Calculated properties

EtOH adsorbed on bare α-Al2O3(1-102), undissociated, 0.82 molecules/nm²; r2SCAN+rVV10; shortest O-Al bond length between adsorbate and surface: 1.91 Å; shortest hydrogen bond (O-H···O), adsorbate H to acceptor: 1.59 Å; largest O-H bond length change, adsorbed minus free molecule: 0.067 Å; largest C-O bond length change, adsorbed minus free molecule: 0.014 Å
atomic O adsorbed on Al-terminated D023-ZrAl3(110); rev-vdW-DF2; minimum adsorbate–surface O–Al distance: 1.79 Å; minimum adsorbate–surface O–Zr distance: 2.29 Å
adsorbed OH on RhAl(110) (mixed Al/Rh termination, O precoverage 8.9 nm⁻²), slab cell with a surface area of 1.01 nm²; rev-vdW-DF2 (remark: the surface itself rearranges; may include a further rebuilding of the surface); minimum adsorbate–surface O–Al distance: 1.70 Å; length of the O–H bond in the adsorbed state: 0.96 Å